Simulation summary

According to r²SCAN, a (101)-oriented surface of platinum silicide Pt3Si (I4/mcm, no. 140) has a work function φ of 5.42 eV.
According to GGA-PBE, a (10-11)-oriented surface of nickel platinum boride NiPt2B2 (R-3m, no. 166) (NSP calculation) has a work function φ of 5.00 eV.
At the r²SCAN level, a (110)-oriented surface of Sr2PtAu intermetallic (Fm-3m, no. 225) shows a work function φ of 2.41 eV.
According to r²SCAN, a (210)-oriented surface of IrGa intermetallic (P213, no. 198) has a work function φ of 4.90 eV.
At the GGA-PBE level, a (211)-oriented surface of CaAu intermetallic (Pm-3m, no. 221) shows a work function φ of 2.85 eV.
According to GGA-PBE, a (111)-oriented surface of CeTh3 intermetallic (Pm-3m, no. 221) has a work function φ of 3.41 eV.
According to r2SCAN+rVV10, a (111)-oriented surface of Heusler LiNi2Sn (NSP calculation) has a work function φ of 3.13 eV.
At the r2SCAN+rVV10 level, a (101)-oriented surface of lanthanum iridium antimonide LaIrSb (Pnma, no. 62) shows a work function φ of 2.75 eV.